DFT results

Q: What does HSEsol give for LiAg2F6 (Pc, no. 7)?
A: The volume is 12.7 Å³/atom.